DFT results

| compound | space group | theory | result |
|---|---|---|---|
| Y2CoSi2 | C2/m | r2SCAN | ⟨V_Bader⟩(Y) 16.0 Å3; ⟨V_Bader⟩(Co) 16.2 Å3; ⟨V_Bader⟩(Si) 23.1 Å3 |
| La2Mg15Al2 | R-3m | r2SCAN | ⟨V_Bader⟩(La) 30.1 Å3; ⟨V_Bader⟩(Mg) 12.6 Å3; ⟨V_Bader⟩(Al) 38.1 Å3 |
| Cs3CmSb2O6 | P-3m1 | r2SCAN | ⟨V_Bader⟩(Cs) 34.4 Å3; ⟨V_Bader⟩(Cm) 17.5 Å3; ⟨V_Bader⟩(Sb) 28.4 Å3; ⟨V_Bader⟩(O) 16.3 Å3 |
| Co3Ir | Imm2 | r2SCAN | ⟨V_Bader⟩(Co) 10.4 Å3; ⟨V_Bader⟩(Ir) 16.0 Å3 |
| NbZn2 | P6_3/mmc | r2SCAN | ⟨V_Bader⟩(Nb) 16.7 Å3; ⟨V_Bader⟩(Zn) 13.8 Å3 |
| Cs2AgErCl6 | Fm-3m | r2SCAN+rVV10 | ⟨V_Bader⟩(Cs) 37.9 Å3; ⟨V_Bader⟩(Ag) 18.5 Å3; ⟨V_Bader⟩(Er) 13.9 Å3; ⟨V_Bader⟩(Cl) 31.2 Å3 |
| Ca4TaN4 | P-1 | r2SCAN | ⟨V_Bader⟩(Ca) 13.8 Å3; ⟨V_Bader⟩(Ta) 13.0 Å3; ⟨V_Bader⟩(N) 19.0 Å3 |
| TaMnPd14 | P4/mmm | r2SCAN | ⟨V_Bader⟩(Ta) 12.5 Å3; ⟨V_Bader⟩(Mn) 10.6 Å3; ⟨V_Bader⟩(Pd) 15.5 Å3 |
| Ba2UO5 | C2/c | r2SCAN | ⟨V_Bader⟩(Ba) 25.1 Å3; ⟨V_Bader⟩(U) 14.6 Å3; ⟨V_Bader⟩(O) 16.3 Å3 |
| TlAs3O8 | P-3 | r2SCAN | ⟨V_Bader⟩(Tl) 31.8 Å3; ⟨V_Bader⟩(As) 7.1 Å3; ⟨V_Bader⟩(O) 14.8 Å3 |
| Ba3Sb2Se7 | C2/c | r2SCAN+rVV10 | ⟨V_Bader⟩(Ba) 27.1 Å3; ⟨V_Bader⟩(Sb) 29.3 Å3; ⟨V_Bader⟩(Se) 34.8 Å3 |
| Pd4Cu2Al | P1 | r2SCAN | ⟨V_Bader⟩(Pd) 16.6 Å3; ⟨V_Bader⟩(Cu) 11.8 Å3; ⟨V_Bader⟩(Al) 6.7 Å3 |